DFT results

Crystal	Symmetry	Theory	Result
P₂PtS₆	No. 5	r2SCAN+rVV10	number of electrons in occupied 5d states per Pt atom 8.3; occupied Pt 5d band center relative to the valence band maximum -3.93 eV; number of electrons in occupied 3p states per P atom 2.9; number of electrons in occupied 3p states per S atom 4.4; occupied S 3p band center relative to the valence band maximum -2.84 eV
AsCuGeHf	No. 129	r²SCAN	number of electrons in occupied 4p states per Ge atom 2.8; centre of gravity of the occupied Ge 4p states with respect to the Fermi energy -4.06 eV; number of electrons in occupied 4s states per As atom 1.5; centre of gravity of the occupied As 4s states with respect to the Fermi energy -12.46 eV; number of electrons in occupied 4p states per As atom 4.0; centre of gravity of the occupied As 4p states with respect to the Fermi energy -4.53 eV
MnPt₂Zn₈	No. 71	r²SCAN	number of electrons in occupied 3d states per Mn atom 5.8; centre of gravity of the occupied Mn 3d states with respect to the Fermi energy -3.03 eV; number of electrons in occupied 5d states per Pt atom 9.4; centre of gravity of the occupied Pt 5d states with respect to the Fermi energy -3.63 eV; number of electrons in occupied 3d states per Zn atom 10; centre of gravity of the occupied Zn 3d states with respect to the Fermi energy -7.60 eV
Ba₂BrInO₃	No. 129	r²SCAN	number of electrons in occupied 2p states per O atom 5.2; occupied O 2p band center relative to the valence band maximum -1.35 eV; number of electrons in occupied 4p states per Br atom 5.7; occupied Br 4p band center relative to the valence band maximum -2.03 eV
Fe₆Si	No. 166	r²SCAN	number of electrons in occupied 3d states per Fe atom 6.8; centre of gravity of the occupied Fe 3d states with respect to the Fermi energy -2.52 eV; number of electrons in occupied 3p states per Si atom 3.3; centre of gravity of the occupied Si 3p states with respect to the Fermi energy -4.64 eV
Ge₂MgNa₄S₆	No. 5	r²SCAN	number of electrons in occupied 4s states per Ge atom 1.2; occupied Ge 4s band center relative to the valence band maximum -9.35 eV; number of electrons in occupied 4p states per Ge atom 2.3; number of electrons in occupied 3p states per S atom 5.0; occupied S 3p band center relative to the valence band maximum -1.87 eV
Na4PbCe3S8	R-3m	r²SCAN	number of electrons in occupied 3p states per S atom 4.8; centre of gravity of the occupied S 3p states with respect to the Fermi energy -2.47 eV
C₂₄H₁₈Cl₂N₂PdS₂	No. 2	r2SCAN+rVV10	number of electrons in occupied 2p states per N atom 3.7; occupied N 2p band center relative to the valence band maximum -6.72 eV; number of electrons in occupied 1s states per H atom 0.7; occupied H 1s band center relative to the valence band maximum -6.61 eV; number of electrons in occupied 4d states per Pd atom 9.0; occupied Pd 4d band center relative to the valence band maximum -2.37 eV